Nb2CoIrNi8 (P-4m2) (-0.8% uniaxial strain along [100]) was studied in PET-OMat-S (machine-learned potential), where its ΔE vs. the undeformed cell equals 0.703 meV per atom and its uniaxial stress σ (positive in tension) equals -2.357 GPa. Ge2S3Se (Pm) was studied in rev-vdW-DF2, where its E_f equals -0.3 eV per atom. LaLi5 (F-43m) was studied in HSE06, where its lowest zone-centre optic mode frequency (negative when imaginary) equals 131.1 1/cm. orthorhombic ZrMo₂C₂ (Immm) was studied in GGA-PBEsol, where its density of states within about 0.2 eV of the Fermi energy equals 0.599 states/eV per atom. Within GGA-PBEsol, TiAlO3 (Pnma) (+3% biaxial strain in the (001) plane) is found to have an average volume per atom of 9 A^3/atom. Within OFR2, NaMg4PAs2 (P4/mmm) is found to have an E_f of -0.6 eV per atom. triclinic C₁₈H₁₄O₂Se₂ (P1̄) (under biaxial strain of +1.5% in the (001) plane) was studied in r2SCAN+D4 (remark: doubtful), where its electron band mass equals 1.11 m0. 27H-silicon carbide (under uniaxial strain of +0.5% in the [112̄0] direction) was studied in r2SCAN+D4, where its ΔE vs. the undeformed cell equals 0.398 meV per atom and its uniaxial stress σ (positive in tension) equals 2.477 GPa. hexagonal Sc₃NiGa₂Al₃ (P6̄2m) was studied in SevenNet-l3i5 (machine-learned potential) (remark: without LO-TO splitting), where its highest-frequency Γ mode without LO–TO splitting equals 311 1/cm. Within r²SCAN, Rb2Si2Se5 (C2/c) (-3.6% biaxial strain in the (001) plane) is found to have an a-axis lattice constant of 15.60 angstrom, a b lattice parameter of 15.49 angstrom, a unit-cell edge length c of 9.674 angstrom, a calculated density of 3.651 g/cc, an average nearest-neighbor distance ⟨dNN⟩ of 2.491 angstrom and a min. Si–1NN distance of 2.171 angstrom. trigonal Na₂Nb₂Se₃S (P3m1) was studied in DD-r2SCANH, where its theoretical band gap Eg equals 1.1 eV. tetragonal Re₃FePdNi₃ (P4mm) was studied in r²SCAN, where its magnetic moment equals 0.5 μ_B/atom. Within LDA, hexagonal Mn₄SnSb₃ (P6̄m2) (magnetic configuration: parallel) is found to have a magnetic moment of 1.2 μ_B/atom. Within HSE06, monoclinic Pb₈S₅SeTe₂ (P2/m) is found to have a min. S–1NN distance of 2.963 angstrom and a maximum distance from S to its first-shell neighbors of 3.063 angstrom. gaspéite (nickel carbonate) was studied in GGA-PBEsol (remark: not the ground state), where its magnetic moment equals 0.4 μ_B/atom. Within r²SCAN, LaLuAl2O6 (P-3m1) (at 15 GPa) is found to have an average volume per atom of 11 A^3/atom. MnAu5 (Pmmn) (spins ferromagnetic) was studied in r²SCAN, where its average volume per atom equals 17 A^3/atom. Within r²SCAN, monoclinic Pd₅NiGe₄ (Pm) (under uniaxial strain of -1.5% in the [100] direction) is found to have an average volume per atom of 16 A^3/atom. Within HSE06, MgLi2SnS4 (I-42m) is found to have an average volume per atom of 22 A^3/atom. tetragonal Fe₄TiSi₃ (P4/mmm) (+2% biaxial strain in (001), no Poisson relaxation) was studied in TPSS, where its density of states within about 0.2 eV of the Fermi energy equals 0.198 states/eV per atom. trigonal Hf₃PtS₇Se (P3m1) was studied in LDA (remark: doubtful: the gap is so narrow that the bands may be inverted), where its electron band mass equals 0.47 m0. rhombohedral Na₃Ag₃As₂ (R3̄m) was studied in PBE0@PBE, where its theoretical band gap Eg equals 1.4 eV. rhombohedral Mn₂Pd₄InSn (R3̄m) (spins antiparallel between neighbouring (0001) planes) was studied in vdW-DF-cx (remark: doubtful: it includes the strain energy of another functional's geometry), where its energy relative to the FM-initialized state equals 12.40 meV per Mn atom. tetragonal Cu₂GeSb₂ (I4̄2d) was studied in GGA-PBEsol, where its E_f equals 0.3 eV per atom. rhombohedral HgCd₃S₄ (R3m) was studied in HSE06, where its theoretical band gap Eg equals 1.5 eV. orthorhombic Cd₂SnGeAs₄ (Ama2) was studied in AM05, where its density of states within about 0.4 eV of the Fermi energy equals 0.207 states/eV per atom. ZrMn4In (F-43m) (spins tetrahedral) was studied in HSE06 (remark: doubtful: it includes the strain energy of another functional's geometry), where its energy relative to the solution from a ferromagnetic initial guess equals -30.88 meV per Mn atom. C4H7BrINS2 (Cc) (-1.5% uniaxial strain along [100]) was studied in rVV10, where its theoretical band gap Eg equals 2.2 eV. Within r2SCAN+D3(BJ), orthorhombic HfZrMoTiO₈ (P222) (+1.6% [010] uniaxial strain, lateral dimensions fixed) is found to have a magnetic moment of 0.2 μ_B/atom. monoclinic Ba₂HfSe₄ (P2₁/m) was studied in GGA-PBEsol, where its E_f equals -1.7 eV per atom. tetragonal GeTiO₃ (P4mm) was studied in HSE06, where its theoretical band gap Eg equals 2.9 eV. Within r2SCAN-L, monoclinic PtS₂F₂ (C2/m) (under an applied pressure of 3 GPa) is found to have a density of states within about 0.2 eV of the Fermi energy of 0.431 states/eV per atom.